DFT results

Sc2Mn2Ni3Ru in Fmmm / HSE06 hybrid DFT / formation energy: -0.50 eV/atom
zinc-blende BeS / r2SCAN meta-GGA / mean lattice thermal conductivity at 300 K: 150.9 W/(m K) / mean lattice thermal conductivity at 300 K with a single isotope of each element: 163.6 W/(m K)
Sb2O5 in #43, (001)-plane biaxial strain: -1% / DFT (PBEsol) / static dielectric constant: 10.0; vs expt.: Sb2O5 (phase not stated): static permittivity 20 (anodic passive film on the metal)
Ba2HfOS3 in #71 / HSE06 hybrid DFT / formation energy: -2.47 eV/atom
VIrGe in #216 / PET-OMAD-S (machine-learned potential) / bulk modulus: 189 GPa
Be2Hg4TeSe5 in #8 / MACE-MPA-0+D3(BJ) (machine-learned potential) / bulk modulus: 57 GPa
TaNb5N3 in #8 / r2SCAN meta-GGA / density of states within about 0.2 eV of the Fermi level: 0.367 states/eV per atom
CdHg2SnTe4 in #82 / r2SCAN meta-GGA / computed band gap: 0.40 eV